First-principles data

Sm-La compound SmLa (space group P4/mmm) by DFT (PBEsol) => magnetic moment per atom 3.21 Bohr magnetons per atom
tin zinc oxide SnZnO₂ (space group P4mm) by SevenNet-l3i5+D3(BJ) (machine-learned potential) (remark: doubtful: the cell is unstable against strain in DFT) => C11 98.25 GPa, C12 75.38 GPa, C13 7.90 GPa, C33 15.99 GPa, C44 -4.05 GPa
AuInSn2 (space group P-6m2) by DFT (PBEsol) => average volume per atom 25.4 Å^3/atom
ordered Pd₂Ge₀.₅Si₀.₅ (space group P6̄m2) by DFT (PBEsol) => ρ_calc 10.24 g/cm^3, average nearest-neighbor distance 2.535 Å, unit cell dimension a 4.209 Å, c-axis lattice parameter 5.564 Å, average distance from the Pd site to its first coordination shell 2.753 Å